DFT results

SrMn2GaGe in I4mm by DFT-r2SCAN -> crystal density 5.49 g cm⁻³, energy above the lowest-energy combination of other phases 36 meV atom⁻¹, cohesive energy 3.41 eV atom⁻¹, Fermi-level density of states 0.44 per eV per atom
Au5BO4 in P1 by DFT-r2SCAN -> volume 14.6 Å^3/atom
Cu3HgMnSbO6 in C2 by r²SCANh -> calculated bandgap 1.09 eV
TlLaTe2 in Fm-3m by DFT-HSE06 -> calculated direct band gap 1.40 eV
GeTaS4 in I-42m by r²SCAN+rVV10 -> formation energy from the elements -0.58 eV atom⁻¹
Li2FeVO4 in I-4m2 by r²SCAN+U -> volume 8.8 Å^3/atom
NaSbN2 in I-42d by diffusion Monte Carlo on cohesion (with LDA's fixed nodes, against r²SCAN) -> DMC correction to E_coh 0.15 eV atom⁻¹
CaY2Te4 in P2/m by r²SCAN+rVV10 (remark: the crystal is unstable) -> energy required to release Te as the elemental solid 1.48 eV per Te atom
lithium aluminate in I-42d, (110) slab by DFT-r2SCAN -> surface energy 1.82 J/m^2
Li5AsO in Ama2 by r²SCAN+rVV10 -> volume 12.3 Å^3/atom
Mn5Al2Si3 in I4/mmm by DFT-r2SCAN -> calculated bandgap 0.00 eV
SrV2O4Se2 in C2/m by DFT-r2SCAN -> volume 17.8 Å^3/atom